{"compound": "H_O (one H on an O site) in amorphous In-Ga-Zn oxide with In:Ga:Zn = 10:1:1", "system": "site-averaged, EF at the CBM, relative to ½O2 and ½H2", "method": "HSE06 (relaxed in HSE06)", "remark": "a learned potential made the glass; not checked against measurements", "ΔEf (charge +1) [eV]": 2.74}
{"compound": "Sc(CH3NC(CH3)NCH2) adsorbed on Sc/Si-terminated ScSi(010) (axes c < a < b)", "method": "r²SCAN+rVV10//rev-vdW-DF2", "remark": "the same calculation in rev-vdW-DF2 missed its lab check", "E_f (vs. Sc(s), CH4(g), NH3(g), H2(g)) [eV]": 3.35}
{"compound": "Cl interstitial in amorphous In-Ga-Zn-O (In:Ga:Zn = 1:1:2)", "system": "at a site where it relaxes in charge state -1 to a chloride ion with Cl–Zn bond lengths of 2.25, 2.37 and 2.55 Å, Fermi level at the CBM, relative to ½Cl2", "method": "HSE06 hybrid DFT", "remark": "a learned potential made the glass; not checked against measurements; one site in one model", "ΔEf (charge -1) [eV]": -0.61}
{"compound": "F interstitial in amorphous In-Ga-Zn-O (In:Ga:Zn = 4:1:1)", "system": "site where it relaxes to a fluoride ion in charge state -1, F coordinated to two In atoms at 2.09 and 2.13 Å, EF at the CBM, relative to ½F2", "method": "HISS", "remark": "a learned potential made the glass; not checked against measurements; one site in one model", "ΔEf (charge -1) [eV]": -4.11}
{"compound": "CHC adsorbed on CO-precovered Ru(0001) with 3.9 CO per nm²", "system": "surface cell area 1.02 nm²", "method": "RPBE//rev-vdW-DF2", "remark": "the same calculation in rev-vdW-DF2 missed its lab check on clean surfaces", "formation energy (reference species: CH4(g), H2(g)) [eV]": 2.87, "E_ads − E_ads(clean surface), positive if weaker [eV]": 0.30}
{"compound": "Rh(211) with adsorbed PO", "method": "optB88-vdW//rev-vdW-DF2", "remark": "the same calculation in rev-vdW-DF2 missed its lab check", "formation energy taking H2O(g), PH3(g) and H2(g) as reference states [eV]": -2.64}
{"compound": "single F-for-O substitution in an amorphous InGaZnO4 model obtained by cooling at 270 K ps⁻¹", "system": "O site, original bond lengths 1.93 Å (Zn), 2.06 Å (In), 2.13 Å (In), Fermi energy at the CBM, relative to ½F2 and ½O2", "method": "r2SCAN meta-GGA", "remark": "a learned potential made the glass; not checked against measurements; one site in one model; in a larger cell the conduction band may take its electrons", "ΔEf (charge -1) [eV]": 0.67}
{"compound": "TiCp adsorbed on Si-terminated TiSi(210) (axes b < c < a)", "method": "rev-vdW-DF2", "remark": "this method missed its lab check", "formation energy relative to Ti(s), CH4(g) and H2(g) [eV]": 4.21}
{"compound": "Al/Co-terminated CoAl(110) with adsorbed CCHCHCHC", "method": "RPBE//rev-vdW-DF2", "remark": "the same calculation in rev-vdW-DF2 missed its lab check", "formation energy (reference species: CH4(g), H2(g)) [eV]": 6.06}
{"compound": "CH3NH on the Ni/Si-terminated NiSi(010) surface (b < a < c setting)", "method": "RPBE//rev-vdW-DF2", "remark": "the same calculation in rev-vdW-DF2 missed its lab check", "formation energy taking CH4(g), NH3(g) and H2(g) as reference states [eV]": 0.61}
{"compound": "interstitial O in amorphous In2O3", "system": "at a site where it rests at charge 0 as a peroxide ion, with O bonded to In at 2.13 Å, In at 2.21 Å, and O bonded to In at 2.18 Å, In at 2.28 Å, Fermi level at the conduction band minimum, against ½O2", "method": "r2SCAN meta-GGA", "remark": "a learned potential made the glass; not checked against measurements, and a related check on crystals missed; one site in one model", "ΔEf (charge 0) [eV]": 0.51, "ΔEf (charge -2) [eV]": 0.11}
{"compound": "substitutional F at the O site in a-InGaZnO with In:Ga:Zn = 1:4:1", "system": "site-averaged, EF at the CBM, relative to ½F2 and ½O2", "method": "HISS", "remark": "a learned potential made the glass; not checked against measurements", "ΔEf (charge +1) [eV]": 0.00}